First-principles data

Formula, Symmetry, System, Theory, Remark, ω_max(Γ) [cm-1]
mercury molybdenum oxide (HgMoO4), "C2/c, #15", +2.4% uniaxial strain parallel to [100], DFT (r2SCAN), without LO-TO splitting, 923
MoPtAl2, P4/mmm, -, hybrid DFT (HSE06), without LO-TO splitting, 345